Computed values

r2SCAN+rVV10 predicts that amorphous Ge35As30Se35 (remark: a learned potential made the glass) has a specific mass of 4.70 g/cc.

r2SCAN+rVV10 gives glassy Ge13Se27Te60 (remark: a learned potential made the glass) a gravimetric density of 5.173 g/cc, a modulus of elasticity of 17.541 GPa, a mean coordination number (MCN) of 2.347, an average bond distance of 2.618 Å and a formation energy relative to the pure elements of 0.009 eV atom⁻¹.

r2SCAN+rVV10 predicts that amorphous Si64Ca23Zr13 oxynitride with 44% N (remark: a learned potential made the glass) has a gravimetric density of 3.273 g/cc, a modulus of elasticity of 123.047 GPa, a mean cation coordination number of 4.738, an average bond distance of 1.993 Å and a formation energy relative to the pure elements of -2.295 eV atom⁻¹.

a learned potential gives glassy La0.45Si0.35Sc0.2O1.675 a specific mass of 4.674 g/cc, a number density (ρN) of 69.651 atoms/nm³ and a mean cation coordination number of 5.889.

r2SCAN+rVV10 predicts that glassy Si0.69Al0.31OxNy (N/(N+O) = 0.07) (remark: a learned potential made the glass) has a gravimetric density of 2.492 g/cc, a modulus of elasticity of 101.203 GPa, a mean cation coordination number of 4.056, an average bond distance of 1.679 Å and a formation energy relative to the pure elements of -2.845 eV atom⁻¹.

r2SCAN+rVV10 gives non-crystalline Hf–Ta–Y–O (17.7 at.% Hf, 10.9 at.% Ta, 3.5 at.% Y and 67.9 at.% O) (remark: a learned potential made the glass) a gravimetric density of 8.618 g/cc, a modulus of elasticity of 138.352 GPa, a mean cation coordination number of 6.309, an average bond distance of 2.092 Å and a formation energy relative to the pure elements of -3.499 eV atom⁻¹.

DFT (r2SCAN) predicts that melt-quenched amorphous Nb29Ni71 (remark: a learned potential made the glass; some cells are partly ordered) has a specific mass of 9.02 g/cc.

r2SCAN+rVV10 gives glassy Zr0.56Ti0.44O2 (remark: a learned potential made the glass) a specific mass of 4.84 g/cc.

DFT (r2SCAN) predicts that melt-quenched amorphous B26Fe66Si8 (remark: a learned potential made the glass) has a gravimetric density of 6.910 g/cc, a mean coordination number (MCN) of 11.805, an average bond distance of 2.424 Å and a formation energy relative to the pure elements of -0.040 eV atom⁻¹.

DFT (r2SCAN) gives melt-quenched amorphous B16Co20Fe56P8 (remark: a learned potential made the glass) a specific mass of 7.40 g/cc.

r2SCAN+rVV10 predicts that glassy (TeO2)0.8(Li2O)0.1(Nb2O5)0.1 (remark: a learned potential made the glass) has a specific mass of 5.05 g/cc.

r2SCAN+rVV10 predicts that glassy As26Ge44Se20Te10 (remark: a learned potential made the glass) has a gravimetric density of 5.013 g/cc, a modulus of elasticity of 35.680 GPa, a mean coordination number (MCN) of 3.177, an average bond distance of 2.507 Å and a formation energy relative to the pure elements of 0.026 eV atom⁻¹.